{"formula": "LiMgBN2", "sg": "I-4m2", "xc": "r2SCAN+rVV10", "mean electron effective mass [m_e]": 0.47}
{"formula": "Mg3CdF8", "sg": "Cmmm", "case": "(100) biaxial strain, ε = -1.5%", "xc": "DFT (LDA)", "mean electron effective mass [m_e]": 0.54}
{"formula": "HgIn2S4", "sg": "I-4", "xc": "DFT-PBEsol", "mean electron effective mass [m_e]": 0.15}
{"formula": "C2HI5", "sg": "Pnma", "case": "at 1.5 gigapascals", "xc": "HSE06+D3(BJ)", "mean electron effective mass [m_e]": 0.59}
{"formula": "Ag2CO3", "sg": "P21/m", "xc": "BEEF-vdW", "mean electron effective mass [m_e]": 0.70}
{"formula": "α-AgGaO2", "case": "(0001)-plane biaxial strain: +2.25%, cell clamped out of plane", "xc": "DFT-HSE06", "mean electron effective mass [m_e]": 0.34}
{"formula": "ZnH12TeO9", "sg": "R3", "case": "at 3 gigapascals", "xc": "DFT-HSE06", "mean electron effective mass [m_e]": 1.53}
{"formula": "A-type Y2O3", "case": "-3% axial strain along [11-20] at fixed cross-section", "xc": "DFT-r2SCAN", "mean electron effective mass [m_e]": 0.80}
{"formula": "NiCo2HfO6", "sg": "R3", "case": "+2.4% biaxial strain in the (0001) plane, other dimensions held", "xc": "HISS", "mean electron effective mass [m_e]": 1.41}
{"formula": "C20H20S2", "sg": "P-1", "case": "at 2 gigapascals", "xc": "DFT (LDA)", "remark": "doubtful", "mean electron effective mass [m_e]": 2.30}
{"formula": "C10H6Te2", "sg": "P-1", "case": "at 0.5 gigapascals", "xc": "PBEsol+D3(BJ)", "mean electron effective mass [m_e]": 1.68}
{"formula": "Sr2TaNO3", "sg": "Immm", "case": "at 8 gigapascals", "xc": "GLLB-SC", "remark": "doubtful", "mean electron effective mass [m_e]": 0.34}
{"formula": "Li4Ba2SrCaP4", "sg": "C2/m", "case": "+1.5% strain applied along the [100] axis", "xc": "DFT-r2SCAN", "remark": "doubtful", "mean electron effective mass [m_e]": 0.53}
{"formula": "ZrTiNi2Si2", "sg": "R3m", "xc": "DFT-PBEsol", "mean electron effective mass [m_e]": 0.75}
{"formula": "Pb7SSe4Te2", "sg": "R-3m", "case": "+0.8% uniaxial strain along [11-20]", "xc": "DFT-r2SCAN", "remark": "doubtful", "mean electron effective mass [m_e]": 0.15}
{"formula": "Sr2TeSe2", "sg": "I4/mmm", "xc": "AM05", "mean electron effective mass [m_e]": 0.30}
{"formula": "Mg3Pb5S8", "sg": "R3m", "case": "same cell size and shape as Mg3Cd5S8", "xc": "DFT-r2SCAN", "mean electron effective mass [m_e]": 0.57}
{"formula": "C4O2Se4", "sg": "P21/c", "case": "(010) biaxial strain, ε = -0.75%", "xc": "r2SCAN+D3(BJ)", "mean electron effective mass [m_e]": 2.35}
{"formula": "PbMgSe2", "sg": "Pmc21", "xc": "DFT-r2SCAN", "mean electron effective mass [m_e]": 0.57}
{"formula": "NiIn2SnO6", "sg": "R3", "xc": "DFT-HSE06", "mean electron effective mass [m_e]": 0.24}
{"formula": "C4H4Cl2", "sg": "P-1", "case": "at 4.5 GPa", "xc": "TASK", "mean electron effective mass [m_e]": 0.86}
{"formula": "Cu3AsSe3", "sg": "R3c", "xc": "DFT-r2SCAN", "mean electron effective mass [m_e]": 0.35}
{"formula": "C14H18Ag2Cl4N2", "sg": "C2/m", "case": "(001) biaxial strain, ε = +3%", "xc": "TASK", "mean electron effective mass [m_e]": 1.62}
{"formula": "ZrS2", "sg": "P63mc", "xc": "DFT (LDA)", "remark": "doubtful: differences from other cells or methods may come from unequal k-meshes, smearings or other settings", "mean electron effective mass [m_e]": 0.71}